First-principles data

| compound | case | method | remark | switching barrier E_b [meV per formula unit] | end-point energy difference of the switching path (final minus initial) at fixed dopant arrangement [meV per formula unit] | spontaneous polarization P_s (half the switched charge along c) [μC/cm²] |
|---|---|---|---|---|---|---|
| polar orthorhombic (Pca21) ZrO2 with Ti on 12.5% of the cation sites | (001) film at -2% biaxial strain, one quasi-random Zr28Ti4O64 cell, uniform polarization reversal with oxygen crossing the cation planes, through Pbcm | DFT (r2SCAN) | not checked against measurements | 95.2 | -0.1 | 66.9 |